Calculated properties

hydroxylated m-HfO$_2$($\bar{1}$11) with terminal and bridging OH coverages of 2.3 and 2.3 nm⁻², surface O atom (bonded to 3 Hf, and to Zr of the adsorbate; 1.2 Å below the adsorbate-free surface's top heavy atom) beside the adsorbed product of the step O-Zr(NMe2)3* + H2O → O-Zr(NMe2)2(OH)* + HNMe2 (earlier: Zr(NMe2)4 binds at O-H and loses NMe2 as HNMe2), adsorbed at a surface density of 0.76 × 10¹⁴ per cm²; PBEsol ΔSCF on r²SCAN+rVV10 geometries (remark: its lab check passed, but had no case like this; the product may have lower forms); O 1s binding energy (referenced to the vacuum level of the adsorbate-free surface, calibrated to one measured line): 535.34 eV; O 1s chemical shift referenced to the substrate's own O 1s line: -0.01 eV